First-principles data

r²SCAN+rVV10 shifted to the HSE06 gap predicts that AsCs₃Nb₂Se₁₁ (Cc, #9) has a refractive index at 589 nm (along b) of 2.85, a refractive index at 589 nm (at 39° from c) of 3.00 and a refractive index at 589 nm (at 30° from a) of 3.49.
r²SCAN+U shifted to the HSE06 gap predicts that MoO₆ScSr₂ (C2/m, #12) has a refractive index at long wavelengths of 2.22, an electronic permittivity of 4.92, a refractive index at 589 nm of 2.31, a birefringence at long wavelengths of 0.063, a birefringence at 589 nm of 0.065 and an onset of direct absorption at 1 per μm of 2.83 eV.
r²SCAN predicts that CuPdRhS₄ (Imma, #74) has a nearest neighbours (Cu–S) of 2.29 Å, a nearest neighbours (Rh–S) of 2.37 Å and a nearest neighbours (Pd–S) of 2.40 Å.
r²SCAN gives V6AlGe (Pm-3) a nearest neighbours (V–V) of 2.38 Å, a nearest neighbours (V–Al) of 2.66 Å and a nearest neighbours (V–Ge) of 2.66 Å.
r²SCAN+U predicts that MgO₁₆Ti₈ (P1, #1) has an elastic constant (C24) of 10.2 GPa, an elastic constant (C25) of -25.5 GPa, an elastic constant (C26) of 2.3 GPa, an elastic constant (C34) of 11.5 GPa, an elastic constant (C35) of -14.5 GPa and an elastic constant (C36) of 5.3 GPa.
r²SCAN gives GaLi₂Mo₄O₁₆Rb₃ (I4̄2d, #122) an electron density of states mass of 2.6 m_e, an effective density of conduction states at 300 K of 1e+20 per cm³, a distance to the next conduction band of 0.09 eV, a hole mass of 41 m_e, a hole density of states mass of 26 m_e and an effective density of valence states at 300 K of 3.3e+21 per cm³.
r²SCAN predicts that IrNi₃Sb₈ (P2/m, #10) has an electrons per atom (filled shells, Ni 3d) of 8.9, a band centre from the Fermi level (filled shells, Ni 3d) of -2.53 eV, an electrons per atom (filled shells, Ir 5d) of 8.2, a band centre from the Fermi level (filled shells, Ir 5d) of -3.02 eV, an electrons per atom (filled shells, Sb 5s) of 1.7 and a band centre from the Fermi level (filled shells, Sb 5s) of -9.51 eV.
r²SCAN+rVV10 predicts that CdFrLiS₂ (I4̄m2, #119) has an electrons per atom (filled shells, Cd 4d) of 10, a band centre from the valence band top (filled shells, Cd 4d) of -7.58 eV, an electrons per atom (filled shells, S 3p) of 5.3 and a band centre from the valence band top (filled shells, S 3p) of -1.38 eV.